DFT results

* ordered Al0.25In0.75N in No. 215: r2SCAN+D4 Γ-point frequency of the computational cell's topmost phonon branch 653.4 cm^-1, enthalpy of mixing ΔH_mix from the F-43m end members AlN and InN 37.07 meV atom⁻¹
* chalcopyrite GaAs0.5P0.5: PET-OMAD-S (machine-learned potential) Γ-point frequency of the computational cell's topmost phonon branch 358.8 cm^-1
* CuAu2SbSe4 in I-4: PET-OMat-S (machine-learned potential) Γ-point frequency of the computational cell's topmost phonon branch 180.7 cm^-1
* Cs2MgI3Br in Immm: r2SCAN Γ-point frequency of the computational cell's topmost phonon branch 172.9 cm^-1, enthalpy of mixing ΔH_mix from the I4/mmm end members Cs2MgBr4 and Cs2MgI4 -6.189 meV atom⁻¹
* Ag2CdGeTe2Se2 in C2: r2SCAN Γ-point frequency of the computational cell's topmost phonon branch 253.2 cm^-1, enthalpy of mixing ΔH_mix from the I-42m end members Ag2CdGeTe4 and Ag2CdGeSe4 5.686 meV atom⁻¹
* CaMgInZn2 in No. 22: PET-OMAD-S (machine-learned potential) Γ-point frequency of the computational cell's topmost phonon branch 250.9 cm^-1, enthalpy of mixing ΔH_mix from the I4/mmm end members CaMg2Zn2 and CaIn2Zn2 -38.68 meV atom⁻¹
* In2SeBr3Cl in No. 42: HSE06 Γ-point frequency of the computational cell's topmost phonon branch 220.2 cm^-1, enthalpy of mixing ΔH_mix from the I4/mmm end members In2SeCl4 and In2SeBr4 2.043 meV atom⁻¹
* Tl2PdF3Br in No. 38: r2SCAN Γ-point frequency of the computational cell's topmost phonon branch 494.4 cm^-1
* kesterite-type Cu2ZnGeSe4: PBEsol Γ-point frequency of the computational cell's topmost phonon branch 252.2 cm^-1
* cubic YOH in No. 216: PBEsol Γ-point frequency of the computational cell's topmost phonon branch 1079 cm^-1
* Ti3Fe2In in No. 123: MACE-MPA-0 (machine-learned potential) Γ-point frequency of the computational cell's topmost phonon branch 315.3 cm^-1
* CdAl2S4 in No. 87: PET-OMat-S (machine-learned potential) Γ-point frequency of the computational cell's topmost phonon branch 473.7 cm^-1